1. tetragonal Cr2TaNbF12 in I4/mmm, No. 139: r²SCAN (remark: doubtful: the cell and its end members may not have kept one structure) ΔH_mix relative to CrTaF6 (P4/mmm) and CrNbF6 (P4/mmm) -13.97 meV/atom